Computed values

Hf4NiGe4 in #12 | r2SCAN meta-GGA | density 11.45 g/cm³ | energy above competing phases 18 meV/atom | cohesive energy 5.78 eV/atom | states at Fermi level 0.38 per eV per atom
Mg2Mn2Nb2O9 in P-3c1 | r2SCAN meta-GGA | bulk modulus 159 GPa
Ba2MnO3 in C2/c | HSE06 hybrid DFT | theoretical band gap 3.17 eV
ordered inverse spinel Mg2SnO4 in #91 | the study of doping limits (r²SCAN, against HSE06's band edges) | p-type doping limit above the valence-band top 1.84 eV | n-type doping limit below the conduction-band bottom 0.12 eV
SrSc17B36(10-14) surface in #166 | r2SCAN meta-GGA | surface energy 2.79 J/m²
Sm5In2Te2 in #64 | r²SCAN+rVV10 | density 7.68 g/cm³ | states at Fermi level 0.54 per eV per atom
Pb2GeS4 in #14 | HSE06 hybrid DFT | theoretical band gap 2.81 eV [measured: band gap 2.29 eV (α, monoclinic)]
defect chalcopyrite CdIn2Te4 in #82 | DD-RSH-CAM with spin-orbit coupling | theoretical excess of the least direct gap over the band gap by DD-RSH-CAM 0.00 eV
HgReO4 in P21/c | an optimally tuned hybrid (PBE-based, with a spin-orbit correction) | theoretical excess of the least direct gap over the band gap, by the optimally tuned hybrid 0.00 eV
MgAlH5 in #20 | r2SCAN meta-GGA | depth of the self-trapped hole's level 2.90 eV | hole self-trapping energy 0.411 eV
Ra2Ga2O5 in #61 | HSE06 hybrid DFT | theoretical band gap 4.27 eV
Mg2Ir5B2As in P4/mbm | r2SCAN meta-GGA | shear modulus 100 GPa | Young's modulus 262 GPa